Computed values

When HNMe2 adsorbed on β-Si3N4(0001) with 6.0 Cl and 6.0 NH per nm² (coverage 0.67 per nm², intact) is calculated with r2SCAN+rVV10, the shortest nonbonded distance from adsorbate H to surface Cl is 2.86 Å.

We ran r2SCAN+rVV10 on Ta(NtBu)(NEt2)3 adsorbed on chlorinated monoclinic HfO2(-111), with 2.3 terminal Cl and 6.9 bridging Cl per nm² (coverage 0.57 × 10¹⁴ cm⁻², molecular state) and found that its shortest nonbonded distance from adsorbate H to surface Cl is 2.71 Å and its largest change in Ta-N bond length on adsorption is -0.011 Å.